Formula	Space group	Case	Theory	Result
monoclinic ordered W5Ge0.5Si2.5	C2, #5	-	HSE06	mean density of states in a window of roughly ±0.4 eV centred on E_F 0.446 states/eV per atom
TaMnIrRh	I-4m2	neutral Mn-on-Rh antisite, 32-atom cell	HISS	mean density of states in a window of roughly ±0.4 eV centred on E_F 0.317 states/eV per atom; spin polarization ratio near the Fermi energy -2.89 %; total spin moment per cell 3.879 Bohr magnetons; largest atomic spin magnetic moment 4.347 Bohr magnetons
PtPd2Ni5Ge8	Pm	Ru substituting for Pd (next to 6 Ge, 2 Ni and 2 Pt), 1 in 4	WC	mean density of states in a window of roughly ±0.4 eV centred on E_F 0.327 states/eV per atom
rhombohedral ordered PdGa0.25Al0.75	R3, #146	neutral Pd-on-Ga antisite, 32 atoms per supercell	PBEsol	mean density of states in a window of roughly ±0.4 eV centred on E_F 0.359 states/eV per atom